{"formula": "Hf2Mn3Ni", "sg": "#194", "case": "double counting: fixed, bands: r2scan, kelvin: 600, wavelength: 5000", "xc": "r2SCAN+DMFT at 600 K with a fixed double counting, paramagnetic, from the conductivity under 0.5 eV", "plasma energy from the DMFT conductivity integrated up to 0.5 eV [eV]": 4.27}
{"formula": "YCo9Si2", "sg": "#141", "case": "double counting: fixed, kelvin: 600, wavelength: 450", "xc": "r2SCAN+DMFT at 600 K with a fixed double counting, paramagnetic, from the conductivity under 0.5 eV", "plasma energy from the DMFT conductivity integrated up to 0.5 eV [eV]": 4.57}
{"formula": "Mn7Fe", "sg": "#225", "xc": "r2SCAN+DMFT at 600 K with a fixed double counting, paramagnetic, from the conductivity under 0.5 eV", "plasma energy from the DMFT conductivity integrated up to 0.5 eV [eV]": 4.51}
{"formula": "BaCoTeO6", "sg": "#149", "xc": "PBEsol+DMFT at 600 K with no U on the anions, paramagnetic, from the conductivity under 0.5 eV", "remark": "as a metal, which may be false", "plasma energy from the DMFT conductivity integrated up to 0.5 eV [eV]": 0.57}
{"formula": "ErFe2Ge2", "sg": "I4/mmm", "case": "j: 0.3, double counting: fixed, bands: r2scan, kelvin: 600, wavelength: 5000", "xc": "r2SCAN+DMFT at 600 K with J = 0.3 eV and a fixed double counting, paramagnetic, from the conductivity under 0.5 eV", "plasma energy from the DMFT conductivity integrated up to 0.5 eV [eV]": 3.62}
{"formula": "Fe3InSn2", "sg": "#191", "xc": "r2SCAN+DMFT at 600 K with a fixed double counting, paramagnetic, from the conductivity under 0.5 eV", "plasma energy from the DMFT conductivity integrated up to 0.5 eV [eV]": 3.48}
{"formula": "MnFeAl", "sg": "#129", "xc": "r2SCAN+DMFT at 600 K with a fixed double counting, paramagnetic, from the conductivity under 0.5 eV", "plasma energy from the DMFT conductivity integrated up to 0.5 eV [eV]": 3.69}
{"formula": "PrNdCo4", "sg": "#47", "case": "double counting: fixed, bands: r2scan, kelvin: 600, wavelength: 5000", "xc": "r2SCAN+DMFT at 600 K with a fixed double counting, paramagnetic, from the conductivity under 0.5 eV", "plasma energy from the DMFT conductivity integrated up to 0.5 eV [eV]": 3.23}